Computed values

crystal	symmetry	system	theory	result
Ni2Se3S	C2/m	C2/m order with 33% unlike pairs	BEEF-vdW	density of states within about 0.4 eV of the Fermi level 0.491 states/eV per atom
CuCoAgIr	P3m1, #156	-	GGA-PBEsol	computed band gap 0.0 eV